Within G0W0 with spin-orbit coupling, SrP3 (space group C2/m, no. 12) is found to have a calculated VBM–CBM gap of 1.34 eV.
As measured, TiAl2 (I41/amd) has a density of 3.512 g/cm³ (X-ray density). Within r2SCAN meta-GGA, h-TiAl2 is found to have a density of 3.59 g/cc, an E_compound − E_competing phases of -17 meV atom⁻¹, a cohesive energy per atom of 4.42 eV/atom and a Fermi-level density of states of 0.36 per eV per atom.
A (001) slab of AgHg2GaTe4 (space group I-42m, no. 121) was studied in r²SCAN+rVV10, where its semilocal electron affinity χ = E_vac − E_C equals 4.72 eV and its VBM depth below vacuum (semi-local functional) equals 4.89 eV.
L12 zirconium trialuminide was studied in r2SCAN meta-GGA, where its formation energy of the most stable exchange antisite pair equals 2.41 eV.